Simulation summary

compound; symmetry; case; experiment; method; result
MnWO4; I41md; -; MnWO4 (P2/c): density = 7.2 g/cm³; r2SCAN+U; density 7.17 g/cm³
B9P11; Pm; -; -; r2SCAN+rVV10; "density 2.76 g/cm³; energy above competing phases 112 meV/atom; cohesive energy 5.12 eV/atom"
tetragonal Zr2Tl3Ge2Te2; I4/mmm; -; -; r2SCAN; "density 8.73 g/cm³; cohesive energy 3.90 eV/atom; states at Fermi level 0.38 per eV per atom"
cubic Rb2AgPdCl6; Fm-3m; -; -; r2SCAN+rVV10; "density 3.97 g/cm³; cohesive energy 3.13 eV/atom; states at Fermi level 0.171 per eV per atom"
orthorhombic Ta2Mo3B4; Pmmn; NSP calculation; -; PBE; "density 11.17 g/cm³; cohesive energy 7.27 eV/atom; states at Fermi level 0.45 per eV per atom"
hexagonal HfIrBe; P-62m; -; -; r2SCAN; "density 13.96 g/cm³; energy above competing phases 229 meV/atom; cohesive energy 6.42 eV/atom; states at Fermi level 0.67 per eV per atom"
cubic Li2Ta3Os2Al; Pn-3m; -; -; PBE; "density 13.05 g/cm³; energy above competing phases 105 meV/atom; cohesive energy 6.20 eV/atom; states at Fermi level 0.60 per eV per atom"
RbB5C; P4mm; no spin; -; r2SCAN; "density 3.46 g/cm³; cohesive energy 5.73 eV/atom"
monoclinic GeC4F2; C2/m; NSP calculation; -; r2SCAN+rVV10; "density 2.60 g/cm³; cohesive energy 6.12 eV/atom; states at Fermi level 0.005 per eV per atom"
KCuF4; P21/m; -; -; r2SCAN; "density 3.50 g/cm³; cohesive energy 3.54 eV/atom"
CrB-type nickel monoboride; -; -; density = 7.13 g/cm³ (CrB type); r2SCAN+rVV10; "density 7.35 g/cm³; energy above competing phases 1 meV/atom; cohesive energy 5.86 eV/atom; states at Fermi level 0.26 per eV per atom"
tetragonal Sr2GdInS4; I4/mmm; -; -; PBE; "density 4.45 g/cm³; energy above competing phases 76 meV/atom; cohesive energy 4.42 eV/atom; states at Fermi level 0.44 per eV per atom"